DFT results

TaNbN2 [Imm2] | PBE (remark: doubtful) | static dielectric constant κ 25.9
STO [Amm2, No. 38], uniaxial strain ∥ [001]: +1.5% | PBE | static dielectric constant κ 122.0; vs lab value: unstrained SrTiO3 (perovskite, Pm-3m): static permittivity = 300 (298 K)
SnSiO4 [Pmn21], +1.5% biaxial strain in the (100) plane | PBEsol | static dielectric constant κ 13.2
NaLiSe [F-43m, No. 216] | PBE | static dielectric constant κ 8.6
SrCdF4 [R-3m] | PBEsol | static dielectric constant κ 8.3
Al3BN4 [P-43m], +1.2% biaxial strain in the (001) plane | PBEsol | static dielectric constant κ 10.0
ordered In0.5Al0.5P0.5As0.5 [P3m1, No. 156], (0001) in-plane biaxial strain of +1% | PBEsol (remark: doubtful) | static dielectric constant κ 12.7
wurtzite magnesia [P63mc, No. 186], (10-10) biaxial strain, ε∥ = +2%, ε⊥ = 0 | PBE | static dielectric constant κ 6.4; vs lab value: unstrained MgO (phase not stated): static permittivity = 9.6 (77 K, microwave, typical value)
BTiN2Cl [I-4m2] | PBEsol | static dielectric constant κ 38.6
Cs2Te [Fm-3m] | PBE | static dielectric constant κ 6.5
zinc-blende BP [F-43m], -3% biaxial strain in the (111) plane | PBEsol | static dielectric constant κ 9.6; vs lab value: unstrained BP (zincblende, F-43m): static permittivity = 11 (300 K)
ordered Ge0.25Si0.75O2 [C2/m, No. 12] | r2SCAN+D3(BJ) | static dielectric constant κ 11.1